Simulation summary

Calculations on orthorhombic V5Mn6Si (space group Cmmm) with DFT (r2SCAN) yield a local magnetic moment on Si of -0.07 μB.

With r2SCAN+U+rVV10, we obtain for triclinic MnVCl6 (space group P1) a local magnetic moment on Mn of 3.87 μB and a local magnetic moment on V of 1.67 μB.

Calculations on orthorhombic Sc6MnCo5 (space group Immm) with DFT (r2SCAN) yield a local magnetic moment on Mn of 3.68 μB.

With r2SCAN+rVV10, we obtain for triclinic C10H22Cl2CuN2O8S2 (space group P-1) a local magnetic moment on N of 0.04 μB, a local magnetic moment on Cu of 0.50 μB and a local magnetic moment on S of 0.06 μB.

With DFT (r2SCAN), we obtain for tetragonal NiRhPt (space group I4mm) a local magnetic moment on Ni of 1.06 μB, a local magnetic moment on Rh of 0.97 μB and a local magnetic moment on Pt of 0.34 μB.

With DFT (r2SCAN), we obtain for Mn5GaS8 (space group F-43m) a local magnetic moment on Ga of 0.05 μB.

With DFT (r2SCAN), we obtain for Ti4Fe3Ir (space group P4/mmm) a local magnetic moment on Ir of 0.07 μB.

Calculations on monoclinic CsK2CrCl8 (space group P2/m) with r2SCAN+U+rVV10 yield a local magnetic moment on Cr of 2.52 μB.

With r2SCAN+U, we obtain for triclinic Tl3UCl7 (space group P1) a local magnetic moment on U of 1.88 μB.

Calculations on monoclinic MnNi5 (space group Cm) with DFT (r2SCAN) yield a local magnetic moment on Mn of 3.55 μB.

Calculations on Ti6TaFe5 (space group Immm) with DFT (r2SCAN) yield a local magnetic moment on Ta of 0.45 μB.

With r2SCAN+U, we obtain for orthorhombic Li5CrBr8 (space group Cmmm) a local magnetic moment on Cr of 2.93 μB.